Computed values

| Crystal | Symmetry | Functional | Crystal density [g/cm3] | ΔE vs. competing phases [meV per atom] | E_coh [eV atom⁻¹] | Density of states at the Fermi energy [per eV per atom] |
|---|---|---|---|---|---|---|
| Rh4SnBi4Sb3 | P1 | r2SCAN+rVV10 | 10.32 | 28 | 4.13 | 0.33 |